* bare W(110) vs. a-SiO2 (4.1 OH/nm²), initial uptake of HfCl4 after the inhibitor trimethoxy(phenyl)silane (100 Pa; a full layer wherever it stays), precursor pressure of 10 Pa: transition-state theory on rev-vdW-DF2//r²SCAN+rVV10 (no better than guessing on published processes) (remark: this method missed its lab check on sticking probabilities; first steps on ideal surfaces, not a film's selectivity; one patch of a glass that a learned potential made; the limits are for a further step that takes 1 s or no time; the slab has a lower form; this approach missed its lab check on selectivity; uptake on W(110) may be too high) lower bound on the uptake rate on W(110) relative to that on SiO2 at 350 °C, as log10 -0.1, upper limit of log10 of the uptake rate on W(110) over that on SiO2 at 350 °C 1.0